DFT results

Formula  Case  Functional  Remark  Result
T-phase (P42/nmc) HfO2 (101) film with 6 layers of metal ions and vacuum on both sides  indexed on a 3.6 × 3.6 × 5.2 Å cell, with 2 H2O taken up on each face, doped with 2 La for Hf and 1 O vacancy per 45 Å² cell, dopants in the second cation layer at the face with the lower vacuum level before doping  PBEsol on r2SCAN+rVV10 geometries  not checked against measurements  energy to incorporate lanthanum from hexagonal La2O3 while expelling monoclinic HfO2 -0.148 eV per La
T-phase (P42/nmc) ZrO2 (101) film with 6 layers of metal ions and vacuum on both sides  1 lanthanum in place of zirconium with 1 fluorine in place of oxygen per 45 Å² cell, outermost cation layer, clean, Miller indices from a 3.6×3.6×5.2 Å cell  r2SCAN on r2SCAN+rVV10 geometries  not checked against measurements  E_sol, La from hexagonal La2O3 and HF, monoclinic ZrO2 and H2O given off -2.728 eV per La; change in vacuum-level offset upon doping (face nearer the dopants minus far face) -0.42 eV